PET-OMAD-S (machine-learned potential) gives N2NbTa (Imm2) a volume of 10.7 Å³ per atom.
PBE+D3(BJ) gives B3InN4 (Pmm2) a volume of 11.2 Å³ per atom.
PBEsol+D3(BJ)-ATM gives B3 beryllium monosulfide (uniaxial [001] strain of -2%) a volume of 13.7 Å³ per atom.
DFT (PBE) predicts that Mg2LaNbO6 (C2/m) has a volume of 13.7 Å³ per atom.
DFT (PBE) gives AgAl2Cu (P-6m2) (ε_biax = -0.5% in the (0001) plane) a volume of 15.4 Å³ per atom.
PET-MAD-S 1.6 (machine-learned potential) gives SrCuSb (P63/mmc) (-2% uniaxial strain along [0001]) a volume of 25.7 Å³ per atom.
DFT-LDA gives C2GeIn4 (R3m) a volume of 19.6 Å³ per atom.
PET-OMat-S (machine-learned potential) gives TaVNbCN2 (Amm2) (-1.5% biaxial strain in the (010) plane) a volume of 10.8 Å³ per atom.